Calculated properties

Compound  Method  Remark  Thermodynamic threshold energy at 0 K [eV]
gas-phase dissociative ionization e⁻ + S(OH)(OiPr) → S(OiPr) + OH⁺ + 2 e⁻  CCSD(T)//ωB97X-D3(BJ)  not checked against measurements  16.00